Simulation summary

According to HSE, Li3V5O8 (C2/m) has a calculated least direct gap of 1.20 eV.

At the HSE level, LiY₄BiS₈ (R3m) shows a calculated least direct gap of 3.00 eV, a calculated band gap with spin-orbit coupling of 2.66 eV and a calculated least direct gap with spin-orbit coupling of 2.67 eV.

According to HSE, BaSrMgS₃ (Pnma) has a calculated least direct gap of 3.29 eV and a calculated band gap with spin-orbit coupling of 3.28 eV.

According to r2SCAN+rVV10, La₂OTe₂ (Ibam) has a calculated least direct gap of 0.92 eV and a calculated band gap with spin-orbit coupling of 0.34 eV.

At the HSE level, Hg₂SnSiP₄ (I4̄) shows a calculated least direct gap of 1.17 eV, a calculated band gap with spin-orbit coupling of 1.16 eV and a calculated least direct gap with spin-orbit coupling of 1.16 eV.

According to HSE, Tl2BiPuS4 (P2/m) has a calculated least direct gap of 1.60 eV.

According to HSE, Fr₂Na₃H₅ (C2/m) has a calculated least direct gap of 4.01 eV, a calculated band gap with spin-orbit coupling of 4.00 eV and a calculated least direct gap with spin-orbit coupling of 4.00 eV.

At the HSE level, TlGaTeO₆ (P3̄1c) shows a calculated least direct gap of 2.17 eV, a calculated band gap with spin-orbit coupling of 2.13 eV and a calculated least direct gap with spin-orbit coupling of 2.17 eV.